DFT results

Compound; Case; Method; Calculated band gap [eV]
Li5CuO4; (100) film, about 10 Å thick (on the ordered crystal's own axes); HSE06; 2.75